Simulation summary

With r2SCAN+rVV10, we obtain for monoclinic SrTe₄Y₂ (space group P2/m, monoclinic) (remark: without LO-TO splitting) a highest Γ-point phonon frequency of 191 cm⁻¹. Calculations on orthorhombic Ge₂LaRh (space group Cmcm, orthorhombic) with r2SCAN yield a phonon free energy Fph(50 K) of 25 meV/atom, a phonon free energy Fph(100 K) of 20 meV/atom, a phonon free energy Fph(200 K) of -2 meV/atom, a phonon free energy Fph(298 K) of -36 meV/atom, a phonon free energy Fph(600 K) of -184 meV/atom and a phonon free energy Fph(1000 K) of -440 meV/atom.